First-principles data

We ran PBEsol on r²SCAN geometries on Ti substituted at the W position in non-crystalline W50Si20N30 (arithmetic mean over sites) (remark: not checked against measurements; a learned potential made the glass; some hops don't start from their lowest state; some hops end in hardly any well; sites were chosen for an easy hop of the host's atom) and found that its Em (hop into adjacent W vacancy) is 1.10 eV.

When V substituted at the W position in non-crystalline W50Si20N30 (arithmetic mean over sites) is calculated with PBEsol on r²SCAN geometries (remark: not checked against measurements; a learned potential made the glass; other atoms move most in some hops; sites were chosen for an easy hop of the host's atom), the Em (hop into adjacent W vacancy) is 1.38 eV.

We ran PBEsol on r²SCAN geometries on Bi on W's site in amorphous WSi2 (mean over sites) (remark: not checked against measurements; a learned potential made the glass; some hops don't start from their lowest state; other atoms move most in some hops; some hops end in hardly any well; sites were chosen for an easy hop of the host's atom) and found that its Em (hop into adjacent W vacancy) is 0.63 eV.

When Na substituted at the W position in non-crystalline W50Si20N30 (arithmetic mean over sites) is calculated with RPBE on r²SCAN geometries (remark: not checked against measurements; a learned potential made the glass; only 1 site gave a value; sites were chosen for an easy hop of the host's atom), the Em (hop into adjacent W vacancy) is 0.72 eV.

We ran PBEsol on r²SCAN geometries on Be substituted at the W position in non-crystalline WSi2 (arithmetic mean over sites) (remark: not checked against measurements; a learned potential made the glass; sites were chosen for an easy hop of the host's atom) and found that its Em (hop into adjacent W vacancy) is 0.76 eV.